Calculated properties

Task: estimate the r²SCAN+rVV10 result for the band of the bend of OH bonded to Si (mixed with the Si-O stretch of OH bonded to Si; the higher in wavenumber of 2 such; 2 modes per cell) at the reacting site after the step Hf-O-H* + HfCl4 → Hf-O-HfCl3* + HCl (earlier: HfCl4 binds at O-H and loses Cl as HCl, then H2O replaces the grafted group's Cl with OH, releasing HCl (three times)) on hydroxylated α-cristobalite SiO2(101) (single silanols, 4.9 OH/nm²) (A_cell = 1.6 nm²) (remark: the product may have lower forms).
Answer: weight of the assigned motion in the band 48 %